Calculated properties

crystal & space group & functional & remark & result \\
\hline
B2NP & Pmn21 & HSEsol & - & hole effective mass (harmonic mean over directions) 0.345 m_0 \\
CdMgO3Zn & P3m1 & PBEsol & doubtful & hole effective mass (harmonic mean over directions) 0.514 m_0 \\
Ag2SeI4 & I4/m & EV93 & doubtful & hole effective mass (harmonic mean over directions) 1.782 m_0 \\
BaBr3Cs & I4/mcm & LDA & doubtful & hole effective mass (harmonic mean over directions) 1.685 m_0 \\
AsCuSSi & R3m & r²SCAN & - & hole effective mass (harmonic mean over directions) 0.381 m_0; Voigt–Reuss–Hill shear modulus 43.53 GPa; aggregate Young's modulus Y (VRH) 111.5 GPa; single-crystal elastic constant C11 155.2 GPa; single-crystal elastic constant C12 57.91 GPa \\
As2PbRb2 & Ibam & optB88-vdW & - & hole effective mass (harmonic mean over directions) 1.097 m_0; frequency of the highest optical mode at Γ in the computed cell 176.2 cm-1 \\
Bi2Ca3Se6 & R-3m & rVV10 & - & hole effective mass (harmonic mean over directions) 0.392 m_0; Voigt–Reuss–Hill shear modulus 25.72 GPa; aggregate Young's modulus Y (VRH) 64.10 GPa; single-crystal elastic constant C11 84.96 GPa; single-crystal elastic constant C12 24.54 GPa \\
CsI6Rb2Y & R3 & rev-vdW-DF2 & doubtful & hole effective mass (harmonic mean over directions) 1.121 m_0 \\
GaO6RuSr2 & Fm-3m & r²SCAN & not the ground state; doubtful & hole effective mass (harmonic mean over directions) 1.812 m_0 \\
AlBa2BrO3 & P4/nmm & r²SCAN & - & hole effective mass (harmonic mean over directions) 1.552 m_0 \\
Cs2F5OP & I4mm & MS-PBEl & doubtful & hole effective mass (harmonic mean over directions) 5.130 m_0 \\
SrCaMgAsP & Cmc21 & LDA & - & hole effective mass (harmonic mean over directions) 0.329 m_0 \\
Ca3MoO6 & C2/m & PBEsol & doubtful & hole effective mass (harmonic mean over directions) 4.154 m_0 \\
Cd2GeS4 & I-42m & r2SCAN+rVV10 & - & hole effective mass (harmonic mean over directions) 0.841 m_0 \\
NO2SrTa & P4mm & PBEsol & - & hole effective mass (harmonic mean over directions) 0.482 m_0; Voigt–Reuss–Hill shear modulus 89.97 GPa; aggregate Young's modulus Y (VRH) 226.3 GPa; single-crystal elastic constant C11 376.9 GPa; single-crystal elastic constant C12 99.94 GPa \\
BaBi2S6 & P-31m & r²SCAN & - & hole effective mass (harmonic mean over directions) 1.958 m_0 \\
AgAlCa2S4 & I-42m & PBEsol & - & hole effective mass (harmonic mean over directions) 1.815 m_0; Voigt–Reuss–Hill shear modulus 4.95 GPa; aggregate Young's modulus Y (VRH) 14.40 GPa; single-crystal elastic constant C11 57.47 GPa; single-crystal elastic constant C12 49.87 GPa; single-crystal elastic constant C13 47.84 GPa \\
HfLa2MgO6 & R-3 & r2SCAN+D3(BJ)-ATM & - & hole effective mass (harmonic mean over directions) 1.097 m_0 \\
Ca2F2GeTe2 & P-4m2 & PBEsol+SOC & - & hole effective mass (harmonic mean over directions) 0.492 m_0 \\
AuCa2O6Y & Fm-3m & LDA & doubtful & hole effective mass (harmonic mean over directions) 1.849 m_0 \\
Sr2CaZr3N6 & C2/m & vdW-DF2 & - & hole effective mass (harmonic mean over directions) 0.435 m_0; ΔE_mix vs. R-3m CaZrN2 and R-3m SrZrN2 12.05 meV/atom \\
CaAg2SiS4 & I222 & r²SCAN & - & hole effective mass (harmonic mean over directions) 0.400 m_0; frequency of the highest optical mode at Γ in the computed cell 508.8 cm-1 \\
Au2KRbSSe & Amm2 & rev-vdW-DF2 & - & hole effective mass (harmonic mean over directions) 0.817 m_0 \\
Na2CdSiSe4 & I-4 & rev-vdW-DF2 & - & hole effective mass (harmonic mean over directions) 1.113 m_0 \\